{"compound": "scheelite-type BaMoO4", "space_group": "I41/a", "system": "(001) surface", "method": "DFT (r2SCAN)", "energy of adsorption of H2O [eV]": -0.70}
{"compound": "Ca2V2O7", "space_group": "P-1", "system": "(100) surface", "method": "DFT (r2SCAN)", "energy of adsorption of H2O [eV]": -0.98}
{"compound": "O8SnZr3(-121)", "space_group": "P-1", "method": "DFT (r2SCAN)", "remark": "with the H2O split", "energy of adsorption of H2O [eV]": -1.62}
{"compound": "Ca2Fe7O11(11-2)", "space_group": "C2/m", "method": "r2SCAN+U", "remark": "with the H2O split", "energy of adsorption of H2O [eV]": -1.65}
{"compound": "La2O5Sr2(130)", "space_group": "Cmcm", "method": "DFT (r2SCAN)", "remark": "with the H2O split", "energy of adsorption of H2O [eV]": -1.92}
{"compound": "åkermanite-type CoO7Si2Sr2(101)", "method": "r2SCAN+U", "energy of adsorption of H2O [eV]": -1.20}
{"compound": "hexagonal La2O3", "space_group": "P-3m1", "system": "(01-11) surface", "method": "DFT (r2SCAN)", "remark": "with the H2O split", "energy of adsorption of H2O [eV]": -1.69}